Simulation summary

Al1 As2 B3 P2 (11-20) surface (P3m1, trigonal), 6.7-Å-thick slab | vdW-DF | ionization potential (IP): 5.25 eV